Computed values

- BiAuO(SO4) (space group Pbca): r2SCAN+rVV10 net spin moment 0.00 μ_B/atom
- Cs2Ti2NbTe5 (space group No. 187): PBEsol+DMFT at 600 K with a fixed double counting spectral weight on magnetic ions normalised to the total at the poorer edge of the DMFT energy gap, assigned 0 if there is no gap or a broad band sets it 0.00 %
- Ti5VNi4 (space group No. 83), spin polarisation off: DFT (r2SCAN) E_form -0.30 eV/atom
- GaRuO4 (space group No. 113): SCAN calculated minimum direct energy gap 0.34 eV
- CrFe5C3 (space group No. 10): DFT (PBEsol) V/N 9.2 Å3/atom
- Sn4Se7 (space group C2): vdW-DF3-opt2 V/N 27.2 Å3/atom
- LiFeSe2 (space group No. 8): hybrid DFT (HSE06) calculated electronic band gap 1.75 eV
- TlFeO2 (space group Ima2): r2SCAN+U E_form -1.35 eV/atom
- VFeRuGe (space group No. 216), double counting: fixed, bands: r2scan, kelvin: 600: r2SCAN+DMFT at 600 K with a fixed double counting, paramagnetic paramagnetic DMFT band gap 0.0 eV, largest long-lived local moment of the paramagnet along a single axis from dynamical mean-field theory 0.99 μB, largest DMFT instantaneous on-site magnetic moment (z component) 1.87 μB
- Ti5V2FeC8 (space group No. 139): DFT (r2SCAN) calculated electronic band gap 0.00 eV
- Sr2Ag2BiAs (space group No. 59), start: HSE06: G₀W₀@HSE06 with spin-orbit coupling class margin from G₀W₀ quasiparticle energies 0.20 eV, E_inv (G0W0, negative for inverted bands) -0.20 eV, lasting inversion energy E_inv at the G_0W_0 level -0.20 eV
- ScGaHfO5 (space group No. 12): DFT (r2SCAN) crystallographic density Dx 5.53 g/cm³, E_compound − E_competing phases 62 meV per atom, E_coh per atom 6.65 eV/atom
- Sr2IrO5 (space group No. 14): hybrid DFT (HSE06) calculated electronic band gap 2.09 eV
- NiMn2O4 (space group P4122): r2SCAN+U site magnetic moment (max.) 3.94 μB, volume magnetization μ0M 0.94 T, energy of the lowest non-ferromagnetic order relative to the ferromagnetic state -40 meV per magnetic atom [observed: NiMn2O4 (spinel, Fd-3m): saturation moment per atom 0.25 μB]
- TiTaF7 (space group No. 8): r2SCAN+U+rVV10 calculated electronic band gap 0.56 eV
- Sc2RhO5 (space group Cmcm): DFT (r2SCAN) crystallographic density Dx 4.44 g/cm³, E_compound − E_competing phases 149 meV per atom, E_coh per atom 6.08 eV/atom